Calculated properties

When OH adsorbed on Cu(100), with half a layer of Cl in fourfold hollows (c(2×2)) (coverage 0.99 per nm², intact) is calculated with RPBE (remark: not checked against measurements), the adsorption energy (negative if bound) is -1.82 eV.
When adsorbed O2 on Ru(10-15) bearing 1.2 preadsorbed 2,3-dimethylbutadiene (dmbd) molecules per nm² (1.69 nm² cell, dmbd: 2,3-dimethylbutadiene) is calculated with RPBE//rev-vdW-DF2 (remark: the same calculation in rev-vdW-DF2 missed its lab check on clean surfaces; an adsorbed state may be short-lived; it may split as it lands), the adsorption energy E_ads (negative = bound) is -2.26 eV.